r2SCAN meta-GGA gives orthorhombic BaRhSn₄ in Cmcm a real relative permittivity (n² − k²) at 633 nm of -8.0 and an absorptive part ε_2 of the complex permittivity for 633 nm light of 19. r2SCAN meta-GGA gives tetragonal Ca₂Pt₄Al₃Sn in P4̄m2 a real relative permittivity (n² − k²) at 633 nm of -11 and an absorptive part ε_2 of the complex permittivity for 633 nm light of 14. r2SCAN meta-GGA predicts that hexagonal Zr₆CuGa₂ in P6̄2m has a real relative permittivity (n² − k²) at 633 nm of -0.74 and an absorptive part ε_2 of the complex permittivity for 633 nm light of 23. r2SCAN meta-GGA predicts that monoclinic YSc₂Au₆ in C2/m has a real relative permittivity (n² − k²) at 633 nm of 1.8 and an absorptive part ε_2 of the complex permittivity for 633 nm light of 17. r2SCAN meta-GGA predicts that tetragonal TiNi₆Ge in P4/mmm has a real relative permittivity (n² − k²) at 633 nm of -12 and an absorptive part ε_2 of the complex permittivity for 633 nm light of 37. r2SCAN meta-GGA gives orthorhombic HfTa₂Mo in Immm a real relative permittivity (n² − k²) at 633 nm of 0.76 and an absorptive part ε_2 of the complex permittivity for 633 nm light of 18. r2SCAN meta-GGA gives HfTiNbPd in P4mm a real relative permittivity (n² − k²) at 633 nm of -9.0 and an absorptive part ε_2 of the complex permittivity for 633 nm light of 23. r2SCAN meta-GGA predicts that NiAu4Zn2 in I4/mmm has a real relative permittivity (n² − k²) at 633 nm of -17 and an absorptive part ε_2 of the complex permittivity for 633 nm light of 26. r2SCAN meta-GGA predicts that orthorhombic Y₂Pt₄Ga₅ in Fmmm has a real relative permittivity (n² − k²) at 633 nm of 0.08 and an absorptive part ε_2 of the complex permittivity for 633 nm light of 16. r2SCAN meta-GGA predicts that tetragonal SrRuRhAs₂ in I4̄m2 has a real relative permittivity (n² − k²) at 633 nm of 4.5 and an absorptive part ε_2 of the complex permittivity for 633 nm light of 16. r2SCAN+rVV10 predicts that tetragonal CaY₂Sb₂ in P4/mbm has a real relative permittivity (n² − k²) at 633 nm of 5.7 and an absorptive part ε_2 of the complex permittivity for 633 nm light of 12. r2SCAN meta-GGA predicts that ScZrRuAl in P4mm has a real relative permittivity (n² − k²) at 633 nm of 11 and an absorptive part ε_2 of the complex permittivity for 633 nm light of 30. r2SCAN meta-GGA gives orthorhombic La₆IrAg₅ in Cmmm a real relative permittivity (n² − k²) at 633 nm of 1.3 and an absorptive part ε_2 of the complex permittivity for 633 nm light of 15. r2SCAN meta-GGA gives tetragonal Ca₂Cu₃ZnAs₄ in P4̄m2 a real relative permittivity (n² − k²) at 633 nm of 11 and an absorptive part ε_2 of the complex permittivity for 633 nm light of 9.2. r2SCAN meta-GGA predicts that tetragonal HfZr₂InC in P4/mmm has a real relative permittivity (n² − k²) at 633 nm of 15 and an absorptive part ε_2 of the complex permittivity for 633 nm light of 14. r2SCAN meta-GGA gives Ir2ZnIn2 in C2/c a real relative permittivity (n² − k²) at 633 nm of -1.7 and an absorptive part ε_2 of the complex permittivity for 633 nm light of 19. r2SCAN meta-GGA gives Y5Rh2Ge in I4/mcm a real relative permittivity (n² − k²) at 633 nm of -0.43 and an absorptive part ε_2 of the complex permittivity for 633 nm light of 18. r2SCAN meta-GGA gives tetragonal BaAg₆P₂ in P4/mmm a real relative permittivity (n² − k²) at 633 nm of -0.46 and an absorptive part ε_2 of the complex permittivity for 633 nm light of 9.4. r2SCAN meta-GGA predicts that monoclinic Nb₄Zn in C2/m has a real relative permittivity (n² − k²) at 633 nm of -8.5 and an absorptive part ε_2 of the complex permittivity for 633 nm light of 26. r2SCAN meta-GGA predicts that tetragonal Sr₂NiPd₃Sn₄ in P4̄m2 has a real relative permittivity (n² − k²) at 633 nm of -8.5 and an absorptive part ε_2 of the complex permittivity for 633 nm light of 10. r2SCAN+rVV10 predicts that PdTe5 in P2/m has a real relative permittivity (n² − k²) at 633 nm of -18 and an absorptive part ε_2 of the complex permittivity for 633 nm light of 19. r2SCAN meta-GGA predicts that Hf2MoGa in P4/mmm has a real relative permittivity (n² − k²) at 633 nm of 8.7 and an absorptive part ε_2 of the complex permittivity for 633 nm light of 17. r2SCAN meta-GGA predicts that TbB6 in Pm-3m has a real relative permittivity (n² − k²) at 633 nm of 0.03 and an absorptive part ε_2 of the complex permittivity for 633 nm light of 0.96. r2SCAN+U gives trigonal Mn₂ScO₆ in P3̄1m a real relative permittivity (n² − k²) at 633 nm of 5.5 and an absorptive part ε_2 of the complex permittivity for 633 nm light of 1.3.